Calculated properties

Crystal, Space group, Case, Theory, Work function [eV]
Sc5ZrN6, C2/m, "(010) surface, 14.3 Å film", r2SCAN, 2.14
Ir3Co, "P-6m2, hexagonal", "(11-20) face, slab thickness = 8.1 Å", PBEsol, 4.99